Simulation summary

Crystal  Symmetry  System  Theory  Remark  Surface energy [J/m²]
YSc5S6  C2/m  (010) face, 5.5 Å thick layer  BEEF-vdW  doubtful: it includes the strain energy of another functional's geometry  1.0
Ir5Rh4  I4/mmm  (100) face, 12.1 Å thick layer  r²SCAN  -  2.8
ScAu4  I4/m  (001) face, 8.1 Å thick layer  r2SCAN+SOC  -  1.5
BaInGe  P3m1  (11-20) face, 6.8 Å thick layer  mBEEF  doubtful: it includes the strain energy of another functional's geometry  0.6
ZrNi2In5  I4/mmm  (100) face, 6.5 Å thick layer  PBEsol  -  1.2
CaAuAl  P-62m  (10-10) face, 6.2 Å thick layer  PBEsol  -  1.0
Li2TiO3  C2/c  (010) face, 4.3 Å thick layer  rigid-ion Morse (force field)  -  2.2
Sr4Mg3Al  P4/mmm  (110) face, 14.3 Å thick layer  r2SCAN+rVV10  doubtful: it includes the strain energy of another functional's geometry  0.6